Computed values

[PBEsol ΔSCF on r²SCAN+rVV10 geometries] Ru(0001), with a quarter layer of O in hcp hollows (2×2), surface Ru atom (bonded to O and 9 Ru, and to C of the adsorbate; 1.0 Å below the adsorbate-free surface's top heavy atom) beside the adsorbed product of the step Ru(EtCp)2 → C14H17Ru* + H* (Ru(EtCp)2 dissociates at a C-H bond of an ethyl's CH3), coverage 0.99 per nm² (remark: its lab check passed, but had no case like this; the product may have lower forms): core-level Ru 3d5/2 binding energy (from the Fermi level, calibrated to one measured line) = 280.18 eV, core-level Ru 3d5/2 binding-energy shift (relative to the substrate's own line) = 0.18 eV